Simulation summary

α-cristobalite SiO₂(101) surface with 4.9 single silanol groups per nm², N atom (in Cl2H2NSi; bonded to 2 H and Si; accepting an H bond from O, donating an H bond to O) of the adsorbed product of the step O-SiCl3* + NH3 → O-SiCl2(NH2)* + HCl (earlier: SiCl4 binds at O-H and loses Cl as HCl), coverage = 0.61/nm2 / r2SCAN on r2SCAN+rVV10 geometries (remark: the product may have lower forms) / Bader charge of N (ground state) -1.65 e / Bader charge of N (with the core hole, counting its charge) -1.41 e / adsorbate's gain of Bader electrons with the core hole (which overstates the charge transfer) 0.13
NH-terminated TiN(111) (1 ML of NH on the sites of the next N layer), surface N atom (bonded to 3 Ti, and to Si of the adsorbate; 0.1 Å above the adsorbate-free surface's top heavy atom) beside the adsorbed product of the step N-H* + SiMe3(NMe2) → N-SiMe3* + HNMe2, coverage = 1.08/nm2 / r2SCAN on r2SCAN+rVV10 geometries (remark: an idealized termination; the product may have lower forms) / Bader charge of N (ground state) -1.87 e / Bader charge of N (with the core hole, counting its charge) -1.54 e